{"compound": "Al2B2N3As", "space_group": "Cm, no. 8", "system": "(010) surface plane, 4.0 Å thick layer", "method": "HSE06", "remark": "doubtful: a label or description may not fit the structure that was computed", "electron affinity [eV]": 3.22}
{"compound": "Na8SbSe7", "space_group": "P-6m2, no. 187", "system": "dopants on nearby sites", "method": "r2SCAN", "net spin moment of the cell [μB]": 2, "largest spin moment on one atom [μB]": 0.358}
{"compound": "Ga7N2P2As3", "space_group": "P1, no. 1", "system": "S on the N site (S_N) (site 2 of 2), 1/4 substitution", "method": "HSE06", "computed widest gap near the Fermi level [eV]": 0.963, "computed gap between filled and empty levels [eV]": 0.000}
{"compound": "Ni4Cu3", "space_group": "I4/mmm, no. 139", "method": "MACE-MPA-0 (machine-learned potential)", "remark": "without LO-TO splitting", "highest zone-center phonon frequency [cm-1]": 261}